formula  system  theory  remark  result
intermediate structure in the gas-phase conversion of RhCl₃ and GeH₄ into RhH(GeH₃)Cl₃ by oxidative addition  spin multiplicity 1, containing both the breaking and the forming bonds  ωB97X-D3(BJ)  a ground state's spin is unsure  entropy change from the isolated reactants at 298 K and 1 bar -136.7 J/(mol K)
intermediate of the gas-phase ligand exchange Al(C2H5)2(CH3) + Al(CH3)3 → Al(C2H5)(CH3)2 + Al(C2H5)(CH3)2  spin multiplicity 1, containing both the breaking and the forming bonds  ωB97X-D3(BJ)  -  entropy change from the isolated reactants at 298 K and 1 bar -213.1 J/(mol K); internuclear distance R(Al–Al) of the extra bond between the two reacting species 2.54 Å; Mayer bond order of the additional Al–Al bond between the two reactants 0.22; Hirshfeld charge of the first reactant fragment 0.01 e
initial complex formed between Hf(CH₃O)I₃ and CH₃OH in the gas phase before protolytic cleavage to Hf(CH₃O)₂I₂ and HI  singlet state  ωB97X-D3(BJ)  -  entropy change from the isolated reactants at 298 K and 1 bar -149.4 J/(mol K); Hirshfeld charge of the first reactant fragment -0.20 e
the reactant complex of the gas-phase protolysis Ta(OH)Br4 + H2O → Ta(OH)2Br3 + HBr  singlet  ωB97X-D3(BJ)  -  entropy change from the isolated reactants at 298 K and 1 bar -136.8 J/(mol K); Hirshfeld charge of the first reactant fragment -0.22 e
post-abstraction complex for WCl₅ + GeH₃ → WCl₄ + GeH₃Cl (gas phase)  in the S = 1 spin state  ωB97X-D3(BJ)  -  entropy change from the isolated reactants at 298 K and 1 bar -135.7 J/(mol K); Hirshfeld charge of the first reactant fragment -0.25 e; net spin population (α − β) on the first reactant moiety 1.99
pre-reaction complex of the gas-phase ligand exchange SiH₂Br₂ + AlH₃ → SiH₃Br + AlH₂Br  singlet state  ωB97X-D3(BJ)  -  entropy change from the isolated reactants at 298 K and 1 bar -131.5 J/(mol K); Hirshfeld charge of the first reactant fragment 0.19 e
reactant complex of the gas-phase abstraction Ru(CH3)Cp(CO)2 + NH2 → Ru(CH2)Cp(CO)2 + NH3  multiplicity = 2  ωB97X-D3(BJ)  -  entropy change from the isolated reactants at 298 K and 1 bar -105.0 J/(mol K); Hirshfeld charge of the first reactant fragment -0.01 e; net spin population (α − β) on the first reactant moiety 0.02
the reactant complex of the gas-phase silylation RuF5 + SiHCl3 → Ru(SiCl3)F4 + HF  quartet  ωB97X-D3(BJ)  -  entropy change from the isolated reactants at 298 K and 1 bar -161.0 J/(mol K); r(Ru–Cl) for the extra bond linking the two reactants 2.50 Å; Ru-Cl MBO (additional reactant–reactant bond) 0.52; Hirshfeld charge of the first reactant fragment -0.23 e; net spin population (α − β) on the first reactant moiety 3.00
reactant complex of the gas-phase abstraction Ru(CH3)Cp(CO)2 + CH3 → Ru(CH2)Cp(CO)2 + CH4  multiplicity = 2  ωB97X-D3(BJ)  -  entropy change from the isolated reactants at 298 K and 1 bar -97.5 J/(mol K); Hirshfeld charge of the first reactant fragment -0.01 e; net spin population (α − β) on the first reactant moiety 0.04
product complex of Ti(CH₃CH(CH₃)O)4 + HCOOH → Ti(CH₃CH(CH₃)O)3(HCOO) + CH₃CH(CH₃)OH (gas-phase protolysis)  singlet state  ωB97X-D3(BJ)  -  entropy change from the isolated reactants at 298 K and 1 bar -176.4 J/(mol K); Hirshfeld charge of the first reactant fragment 0.14 e
initial complex formed between WO(CH₃O)₂Cl₂ and CH₃OH in the gas phase before protolytic cleavage to WO(CH₃O)₃Cl and HCl  singlet state  ωB97X-D3(BJ)  -  entropy change from the isolated reactants at 298 K and 1 bar -152.6 J/(mol K); Hirshfeld charge of the first reactant fragment -0.15 e
reactant complex of the gas-phase abstraction Cu(hfac)(vtms) + H → Cu(Si(CH2)(CH3)2(CHCH2))(hfac) + H2  doublet; hfac: hexafluoroacetylacetonate, vtms: vinyltrimethylsilane, SiC5H12  ωB97X-D3(BJ)  -  entropy change from the isolated reactants at 298 K and 1 bar -91.3 J/(mol K); r(Cu–H) for the extra bond linking the two reactants 1.52 Å; Cu-H MBO (additional reactant–reactant bond) 0.89; Hirshfeld charge of the first reactant fragment 0.17 e; net spin population (α − β) on the first reactant moiety 0.78
the reactant complex of the gas-phase addition MoO2Br2 + HCOOH → MoO(HCOO)(OH)Br2  singlet  ωB97X-D3(BJ)  -  entropy change from the isolated reactants at 298 K and 1 bar -165.7 J/(mol K); Hirshfeld charge of the first reactant fragment -0.09 e
initial complex formed between Mo(OH)Cl₄ and H₂O in the gas phase before protolytic cleavage to Mo(OH)₂Cl₃ and HCl  multiplicity = 2  ωB97X-D3(BJ)  -  entropy change from the isolated reactants at 298 K and 1 bar -146.2 J/(mol K); Hirshfeld charge of the first reactant fragment -0.19 e; net spin population (α − β) on the first reactant moiety 1.00
reactant complex of the gas-phase reaction Ru(C2H5)Cp(CO)2 + SiF(OH)(OSiH3)2 → Ru(OSiF(OSiH3)2)Cp(CO)2 + C2H6  singlet; second reactant: a molecular model of a silanol beside a fluoride; surface modeled: silica  ωB97X-D3(BJ)  -  entropy change from the isolated reactants at 298 K and 1 bar -201.2 J/(mol K); Hirshfeld charge of the first reactant fragment 0.12 e
the reactant complex of the gas-phase ligand exchange Cu(dmap)2 + BCl3 → Cu(dmap)Cl + BCl2OCH(CH2N(CH3)2)(CH3)  doublet; dmap: 1-dimethylamino-2-propoxide  ωB97X-D3(BJ)  -  entropy change from the isolated reactants at 298 K and 1 bar -197.9 J/(mol K); Hirshfeld charge of the first reactant fragment 0.40 e; net spin population (α − β) on the first reactant moiety 1.00
prereaction complex for the ligand exchange VCl₄(g) + SiH₃N(CH₃)₂(g) → V(N(CH₃)₂)Cl₃(g) + SiH₃Cl(g)  multiplicity = 2  ωB97X-D3(BJ)  -  entropy change from the isolated reactants at 298 K and 1 bar -186.5 J/(mol K); Hirshfeld charge of the first reactant fragment -0.16 e; net spin population (α − β) on the first reactant moiety 0.99
pre-reaction complex of the gas-phase ligand exchange RhCl(PF₃)₂ + SiH(CH₃)₃ → RhH(PF₃)₂ + SiCl(CH₃)₃  singlet state  ωB97X-D3(BJ)  -  entropy change from the isolated reactants at 298 K and 1 bar -170.1 J/(mol K); r(Rh–Si) for the extra bond linking the two reactants 2.65 Å; Rh-Si MBO (additional reactant–reactant bond) 0.37; Hirshfeld charge of the first reactant fragment -0.11 e
the product complex of the gas-phase ligand exchange Sb(N(CH3)2)3 + Zn(C2H5)2 → Sb(N(CH3)2)2(C2H5) + Zn(N(CH3)2)(C2H5)  singlet  ωB97X-D3(BJ)  -  entropy change from the isolated reactants at 298 K and 1 bar -196.5 J/(mol K); r(N–Zn) for the extra bond linking the two reactants 2.12 Å; N-Zn MBO (additional reactant–reactant bond) 0.33; Hirshfeld charge of the first reactant fragment -0.12 e
product complex of the gas-phase ligand exchange AlH(C2H5)2 + AlH3 → AlH2(C2H5) + AlH2(C2H5)  singlet state  ωB97X-D3(BJ)  -  entropy change from the isolated reactants at 298 K and 1 bar -167.1 J/(mol K); internuclear distance R(Al–Al) of the extra bond between the two reacting species 2.60 Å; Mayer bond order of the additional Al–Al bond between the two reactants 0.35; r(Al–H) for the extra bond linking the two reactants 1.74 Å; Al-H MBO (additional reactant–reactant bond) 0.47; Hirshfeld charge of the first reactant fragment 0.01 e
product complex (PC) for the ligand exchange Ti(CH₃)₃Cl(g) + Al(CH₃)₃(g) → Ti(CH₃)₄(g) + Al(CH₃)₂Cl(g)  singlet state  ωB97X-D3(BJ)  -  entropy change from the isolated reactants at 298 K and 1 bar -191.8 J/(mol K); Hirshfeld charge of the first reactant fragment 0.05 e
pre-reactive complex for the oxidative addition reaction CoH(PF₃)₃ + CH₃CH₂I → CoH(C₂H₅)I(PF₃)₃ in the gas phase  singlet state  ωB97X-D3(BJ)  -  entropy change from the isolated reactants at 298 K and 1 bar -185.9 J/(mol K); Hirshfeld charge of the first reactant fragment -0.26 e
ligand-transfer intermediate in the gas-phase reaction Ga(C₂H₅)₃ + In(CH₃)₃ → Ga(C₂H₅)₂(CH₃) + In(C₂H₅)(CH₃)₂  singlet, not on the pathway, new bonds present alongside those to be cleaved  ωB97X-D3(BJ)  -  entropy change from the isolated reactants at 298 K and 1 bar -208.7 J/(mol K); r(Ga–In) for the extra bond linking the two reactants 2.71 Å; Ga-In MBO (additional reactant–reactant bond) 0.18; Hirshfeld charge of the first reactant fragment -0.06 e
the product complex of the gas-phase ligand exchange AlH2F + SiH4 → AlH3 + SiH3F  singlet  ωB97X-D3(BJ)  -  entropy change from the isolated reactants at 298 K and 1 bar -122.7 J/(mol K); Hirshfeld charge of the first reactant fragment -0.12 e